Relaxed structures from a DFT study of the reaction SnCl2(g) → SnCl2* (addition to dangling bonds; the Sn atom bridges the two sites) at the two atoms of one dimer (bare Ge and bare Ge) on otherwise H-covered Ge(001)-2×1

They can include metastable forms and reference structures, such as a clean host or a free molecule. Learned potentials proposed many of the starting structures, and made any amorphous part.

A slab (Cl2Ge112H46Sn), relaxed in r2SCAN+rVV10 with the first 64 atoms held:
161
Lattice="16.001 0 0 0 16.001 0 0 0 27.5" pbc="T T F"
H 2 0.829 6
H 6 0.829 6
H 10.001 0.829 6
H 14.001 0.829 6
H 2 3.171 6
H 6 3.171 6
H 10.001 3.171 6
H 14.001 3.171 6
H 2 4.829 6
H 6 4.829 6
H 10.001 4.829 6
H 14.001 4.829 6
H 2 7.171 6
H 6 7.171 6
H 10.001 7.171 6
H 14.001 7.171 6
H 2 8.83 6
H 6 8.83 6
H 10.001 8.83 6
H 14.001 8.83 6
H 2 11.172 6
H 6 11.172 6
H 10.001 11.172 6
H 14.001 11.172 6
H 2 12.83 6
H 6 12.83 6
H 10.001 12.83 6
H 14.001 12.83 6
H 2 15.172 6
H 6 15.172 6
H 10.001 15.172 6
H 14.001 15.172 6
Ge 2 2 7
Ge 6 2 7
Ge 10.001 2 7
Ge 14.001 2 7
Ge 2 6 7
Ge 6 6 7
Ge 10.001 6 7
Ge 14.001 6 7
Ge 2 10.001 7
Ge 6 10.001 7
Ge 10.001 10.001 7
Ge 14.001 10.001 7
Ge 2 14.001 7
Ge 6 14.001 7
Ge 10.001 14.001 7
Ge 14.001 14.001 7
Ge 0 2 8.414
Ge 4 2 8.414
Ge 8.001 2 8.414
Ge 12.001 2 8.414
Ge 0 6 8.414
Ge 4 6 8.414
Ge 8.001 6 8.414
Ge 12.001 6 8.414
Ge 0 10.001 8.414
Ge 4 10.001 8.414
Ge 8.001 10.001 8.414
Ge 12.001 10.001 8.414
Ge 0 14.001 8.414
Ge 4 14.001 8.414
Ge 8.001 14.001 8.414
Ge 12.001 14.001 8.414
Ge 4.03 0 9.822
Ge 7.962 0 9.823
Ge 12.03 0 9.821
Ge 15.972 0 9.821
Ge 4.034 4 9.824
Ge 7.964 4.006 9.831
Ge 12.035 4 9.818
Ge 15.981 3.999 9.818
Ge 4.031 8 9.826
Ge 7.949 8.001 9.825
Ge 12.029 8 9.82
Ge 15.98 8.001 9.821
Ge 4.034 12 9.824
Ge 7.964 11.996 9.83
Ge 12.035 12.001 9.818
Ge 15.981 12.002 9.818
Ge 9.996 0 11.143
Ge 9.991 8.001 11.137
Ge 2 0 11.15
Ge 2.005 4.004 11.153
Ge 10.009 3.997 11.151
Ge 2.003 8.001 11.159
Ge 2.005 11.998 11.153
Ge 10.009 12.004 11.15
Ge 5.994 0 11.324
Ge 14 0 11.314
Ge 5.994 4.01 11.336
Ge 14.008 3.985 11.301
Ge 5.988 8.001 11.343
Ge 14.002 8.001 11.304
Ge 5.994 11.991 11.336
Ge 14.008 12.016 11.301
Ge 2.001 2.001 12.511
Ge 9.994 1.996 12.511
Ge 2.014 6 12.521
Ge 9.951 6.015 12.519
Ge 2.014 10.002 12.521
Ge 9.952 9.987 12.518
Ge 2.001 14 12.511
Ge 9.994 14.005 12.511
Ge 14.032 5.99 12.744
Ge 14.032 10.011 12.744
Ge 5.99 2.001 12.786
Ge 14.006 1.997 12.777
Ge 5.979 6.003 12.816
Ge 5.98 9.998 12.816
Ge 5.99 14 12.787
Ge 14.006 14.004 12.777
Ge 11.929 5.931 14.041
Ge 11.928 10.069 14.041
Ge 0.117 2 14.068
Ge 3.873 2.006 14.081
Ge 8.111 2.002 14.07
Ge 11.885 1.991 14.059
Ge 0.118 5.994 14.06
Ge 3.868 6.01 14.119
Ge 8.09 6.027 14.117
Ge 0.118 10.008 14.06
Ge 3.869 9.991 14.12
Ge 8.091 9.973 14.116
Ge 0.118 14.002 14.068
Ge 3.873 13.995 14.081
Ge 8.111 13.999 14.07
Ge 11.885 14.01 14.059
Ge 11.048 8 14.932
Ge 0.748 0 15.33
Ge 3.244 0 15.333
Ge 8.747 0 15.33
Ge 11.243 0 15.332
Ge 0.743 3.997 15.331
Ge 8.723 4.004 15.34
Ge 11.213 3.973 15.327
Ge 0.714 8 15.315
Ge 0.743 12.003 15.331
Ge 8.723 11.997 15.34
Ge 11.213 12.027 15.327
Ge 3.237 3.998 15.356
Ge 3.201 8.001 15.377
Ge 3.238 12.003 15.356
Ge 8.632 8 15.499
H 11.797 4.02 16.749
H 0.137 8 16.741
H 11.798 11.982 16.748
H 0.205 -0.001 16.769
H 3.772 0.001 16.777
H 8.218 -0.001 16.775
H 11.786 0 16.771
H 0.182 3.999 16.763
H 3.747 3.972 16.802
H 8.249 3.965 16.797
H 3.643 8.002 16.837
H 0.182 12 16.763
H 3.748 12.031 16.802
H 8.249 12.034 16.797
Cl 6.008 6.169 17.077
Cl 6.009 9.832 17.076
Sn 7.379 8 17.997

A slab (Cl2Ge112H46Sn), relaxed in r2SCAN+rVV10 with the first 64 atoms held:
161
Lattice="16.001 0 0 0 16.001 0 0 0 27.5" pbc="T T F"
H 2 0.829 6
H 6 0.829 6
H 10.001 0.829 6
H 14.001 0.829 6
H 2 3.171 6
H 6 3.171 6
H 10.001 3.171 6
H 14.001 3.171 6
H 2 4.829 6
H 6 4.829 6
H 10.001 4.829 6
H 14.001 4.829 6
H 2 7.171 6
H 6 7.171 6
H 10.001 7.171 6
H 14.001 7.171 6
H 2 8.83 6
H 6 8.83 6
H 10.001 8.83 6
H 14.001 8.83 6
H 2 11.172 6
H 6 11.172 6
H 10.001 11.172 6
H 14.001 11.172 6
H 2 12.83 6
H 6 12.83 6
H 10.001 12.83 6
H 14.001 12.83 6
H 2 15.172 6
H 6 15.172 6
H 10.001 15.172 6
H 14.001 15.172 6
Ge 2 2 7
Ge 6 2 7
Ge 10.001 2 7
Ge 14.001 2 7
Ge 2 6 7
Ge 6 6 7
Ge 10.001 6 7
Ge 14.001 6 7
Ge 2 10.001 7
Ge 6 10.001 7
Ge 10.001 10.001 7
Ge 14.001 10.001 7
Ge 2 14.001 7
Ge 6 14.001 7
Ge 10.001 14.001 7
Ge 14.001 14.001 7
Ge 0 2 8.414
Ge 4 2 8.414
Ge 8.001 2 8.414
Ge 12.001 2 8.414
Ge 0 6 8.414
Ge 4 6 8.414
Ge 8.001 6 8.414
Ge 12.001 6 8.414
Ge 0 10.001 8.414
Ge 4 10.001 8.414
Ge 8.001 10.001 8.414
Ge 12.001 10.001 8.414
Ge 0 14.001 8.414
Ge 4 14.001 8.414
Ge 8.001 14.001 8.414
Ge 12.001 14.001 8.414
Ge 4.029 -0.001 9.821
Ge 7.964 0 9.821
Ge 12.033 0.001 9.821
Ge 15.971 0.001 9.822
Ge 4.027 3.997 9.815
Ge 7.971 4.006 9.829
Ge 12.039 4.001 9.821
Ge 15.975 4 9.82
Ge 4.031 8.002 9.822
Ge 7.956 8.001 9.823
Ge 12.031 8.002 9.823
Ge 15.974 8.001 9.823
Ge 4.034 12 9.822
Ge 7.969 11.996 9.83
Ge 12.035 11.998 9.825
Ge 15.977 12.001 9.822
Ge 9.998 0 11.138
Ge 2.001 3.999 11.15
Ge 9.994 8.013 11.144
Ge 10.016 3.998 11.156
Ge 2.001 8.004 11.153
Ge 2.005 11.998 11.153
Ge 10.008 12.004 11.159
Ge 2 15.998 11.15
Ge 14.002 0.001 11.319
Ge 5.989 3.991 11.31
Ge 14.007 3.992 11.315
Ge 5.991 8.009 11.329
Ge 14 8.002 11.317
Ge 5.996 11.998 11.326
Ge 14.008 12.01 11.315
Ge 5.994 15.994 11.318
Ge 1.998 1.998 12.511
Ge 9.995 1.993 12.511
Ge 1.999 6 12.51
Ge 9.975 6.025 12.52
Ge 2.011 10.002 12.522
Ge 9.955 9.991 12.54
Ge 2.003 13.998 12.515
Ge 9.998 14.009 12.508
Ge 5.992 1.994 12.775
Ge 14.001 1.999 12.786
Ge 5.97 5.987 12.758
Ge 14.022 5.997 12.769
Ge 5.997 10.009 12.803
Ge 14.024 10.005 12.772
Ge 6 13.999 12.784
Ge 14.004 14.005 12.783
Ge 8.067 6.004 14.047
Ge 0.119 1.997 14.073
Ge 3.879 1.996 14.071
Ge 8.108 1.983 14.064
Ge 11.876 1.993 14.069
Ge 0.124 6 14.075
Ge 3.874 6.003 14.073
Ge 11.922 5.964 14.09
Ge 0.128 10.003 14.078
Ge 3.885 10.001 14.095
Ge 8.085 9.978 14.135
Ge 11.917 10.069 14.076
Ge 0.121 13.998 14.072
Ge 3.883 13.993 14.078
Ge 8.118 13.982 14.067
Ge 11.882 14.004 14.059
Ge 11.004 8.023 15.015
Ge 0.753 3.997 15.334
Ge 3.248 3.999 15.33
Ge 8.705 4.003 15.304
Ge 11.198 3.98 15.332
Ge 0.755 7.999 15.336
Ge 3.252 7.998 15.349
Ge 0.757 12.004 15.341
Ge 0.754 15.998 15.334
Ge 3.249 15.997 15.333
Ge 8.745 15.986 15.327
Ge 11.24 15.996 15.331
Ge 3.254 12 15.354
Ge 8.734 12.001 15.368
Ge 11.221 12.037 15.354
Ge 8.54 7.944 15.466
H 0.215 -0.002 16.774
H 3.783 0.004 16.775
H 0.214 3.999 16.774
H 3.784 4 16.772
H 8.187 4.012 16.754
H 11.746 4.007 16.768
H 0.205 7.995 16.772
H 3.775 7.982 16.791
H 0.205 12.003 16.776
H 3.784 12.01 16.794
H 11.839 12.041 16.756
H 8.233 12.096 16.808
H 8.21 15.996 16.768
H 11.779 15.998 16.772
Cl 6.402 9.884 17.533
Cl 10.208 9.671 17.862
Sn 8.15 8.269 18.169

A slab (Cl2Ge112H46Sn), relaxed in r2SCAN+rVV10 with the first 64 atoms held:
161
Lattice="16.001 0 0 0 16.001 0 0 0 27.5" pbc="T T F"
H 2 0.829 6
H 6 0.829 6
H 10.001 0.829 6
H 14.001 0.829 6
H 2 3.171 6
H 6 3.171 6
H 10.001 3.171 6
H 14.001 3.171 6
H 2 4.829 6
H 6 4.829 6
H 10.001 4.829 6
H 14.001 4.829 6
H 2 7.171 6
H 6 7.171 6
H 10.001 7.171 6
H 14.001 7.171 6
H 2 8.83 6
H 6 8.83 6
H 10.001 8.83 6
H 14.001 8.83 6
H 2 11.172 6
H 6 11.172 6
H 10.001 11.172 6
H 14.001 11.172 6
H 2 12.83 6
H 6 12.83 6
H 10.001 12.83 6
H 14.001 12.83 6
H 2 15.172 6
H 6 15.172 6
H 10.001 15.172 6
H 14.001 15.172 6
Ge 2 2 7
Ge 6 2 7
Ge 10.001 2 7
Ge 14.001 2 7
Ge 2 6 7
Ge 6 6 7
Ge 10.001 6 7
Ge 14.001 6 7
Ge 2 10.001 7
Ge 6 10.001 7
Ge 10.001 10.001 7
Ge 14.001 10.001 7
Ge 2 14.001 7
Ge 6 14.001 7
Ge 10.001 14.001 7
Ge 14.001 14.001 7
Ge 0 2 8.414
Ge 4 2 8.414
Ge 8.001 2 8.414
Ge 12.001 2 8.414
Ge 0 6 8.414
Ge 4 6 8.414
Ge 8.001 6 8.414
Ge 12.001 6 8.414
Ge 0 10.001 8.414
Ge 4 10.001 8.414
Ge 8.001 10.001 8.414
Ge 12.001 10.001 8.414
Ge 0 14.001 8.414
Ge 4 14.001 8.414
Ge 8.001 14.001 8.414
Ge 12.001 14.001 8.414
Ge 4.03 0.001 9.821
Ge 7.968 0 9.822
Ge 12.033 0.001 9.821
Ge 15.968 0 9.824
Ge 4.032 4 9.821
Ge 7.966 3.999 9.82
Ge 12.033 3.999 9.82
Ge 15.975 3.998 9.818
Ge 4.033 8.001 9.823
Ge 7.966 8.002 9.825
Ge 12.027 8.002 9.824
Ge 15.971 8.002 9.823
Ge 4.033 12 9.823
Ge 7.969 11.998 9.826
Ge 12.031 11.999 9.825
Ge 15.973 12.002 9.82
Ge 1.999 0 11.149
Ge 10.002 0.002 11.145
Ge 2.002 4 11.149
Ge 9.998 3.994 11.141
Ge 2.001 8.001 11.149
Ge 2.002 12.001 11.149
Ge 9.997 8.006 11.156
Ge 10.001 12 11.159
Ge 5.997 0.002 11.316
Ge 13.999 -0.001 11.323
Ge 5.999 4.001 11.319
Ge 14.007 3.991 11.31
Ge 5.998 8.002 11.326
Ge 13.998 8.004 11.318
Ge 6 11.998 11.324
Ge 14.004 12.009 11.315
Ge 2 2 12.512
Ge 9.998 2 12.511
Ge 2.001 6 12.511
Ge 9.987 5.995 12.502
Ge 2.001 10.001 12.512
Ge 9.985 9.997 12.542
Ge 2 14.001 12.513
Ge 10.004 14.007 12.509
Ge 5.998 2.001 12.779
Ge 14.001 2 12.784
Ge 6 5.998 12.782
Ge 14.02 5.993 12.76
Ge 6.003 10.001 12.795
Ge 14.013 10.01 12.775
Ge 5.999 14.005 12.776
Ge 13.997 14.001 12.789
Ge 11.901 5.949 14.032
Ge 0.118 1.999 14.072
Ge 3.882 1.999 14.071
Ge 8.115 1.999 14.069
Ge 11.879 1.997 14.072
Ge 0.121 5.999 14.071
Ge 3.882 6 14.07
Ge 8.113 6.027 14.075
Ge 0.122 10.004 14.073
Ge 3.881 10.001 14.074
Ge 8.104 9.991 14.12
Ge 11.905 10.055 14.08
Ge 0.118 14.001 14.072
Ge 3.883 14.001 14.071
Ge 8.118 14.004 14.053
Ge 11.877 13.999 14.08
Ge 11.128 7.987 15.134
Ge 0.753 0 15.333
Ge 3.248 0 15.332
Ge 11.241 0.001 15.335
Ge 0.752 3.999 15.333
Ge 3.248 4 15.331
Ge 8.737 4.01 15.319
Ge 11.232 3.992 15.335
Ge 0.746 8 15.332
Ge 3.243 8 15.331
Ge 0.754 12.003 15.336
Ge 3.249 12.002 15.335
Ge 8.72 12.022 15.348
Ge 8.746 15.998 15.327
Ge 11.215 12.021 15.37
Ge 8.635 7.99 15.467
H 0.217 0 16.775
H 3.784 0.001 16.774
H 11.776 0.007 16.777
H 0.215 4.001 16.775
H 3.783 4.001 16.774
H 8.213 4.007 16.768
H 11.781 4.02 16.771
H 0.209 7.998 16.773
H 3.772 7.996 16.776
H 0.216 12 16.776
H 3.785 12.004 16.776
H 11.774 12.015 16.799
H 8.157 12.1 16.769
H 8.206 15.994 16.767
Cl 11.736 7.835 17.384
Sn 9.13 7.673 18.178
Cl 9.105 10.034 18.615
